Calculated properties

HSE06 run on IGZO (InGaZnO₄) [P2/m], N_O-W_In associate, Ga and Zn ordered in rows, charge +1, spin 1/2, on the In site with 6 O at a mean 2.19 Å and the O site with 1 Ga and 3 In at a mean 2.15 Å, about Cs symmetry, nucleus: In with 6 O at 2.15 to 2.23 Å, 3.32 Å from the atom with the most spin, mean of 2 alike (remark: sensitive to the k-mesh) finished: ¹¹⁵In nuclear quadrupole coupling constant = 180 MHz, EFG asymmetry parameter η = 0.50, spin density integrated over the atom's Voronoi cell = 0.021 electrons, integrated s spin density inside the atomic PAW sphere = 0.019 electrons, site-projected net spin of p character (PAW sphere) = 0.006 electrons, integrated d spin density inside the atomic PAW sphere = 0.001 electrons
HSE06 run on monoclinic hafnia, In_Hf-Sc_Hf associate, charge -1, spin 1/2, about C1 symmetry, nucleus: In with 7 O at 2.10 to 2.40 Å, part of the defect, 2.4 Å from the atom with the most spin (remark: a lower, rearranged state exists) finished: ¹¹⁵In nuclear quadrupole coupling constant = 155 MHz, EFG asymmetry parameter η = 0.14, spin density integrated over the atom's Voronoi cell = 0.002 electrons, integrated s spin density inside the atomic PAW sphere = -0.006 electrons, site-projected net spin of p character (PAW sphere) = -0.003 electrons, integrated d spin density inside the atomic PAW sphere = 0.007 electrons